First-principles data

Rb2Gd4Cu4S9 in C2/m by DFT-r2SCAN -> gap slope with pressure -26.2 meV/GPa, calculated gap slope with log volume 1.51 eV, calculated least direct gap slope with log volume 0.33 eV, log moment slope with log volume 0.01, hydrostatic bulk modulus 57.6 GPa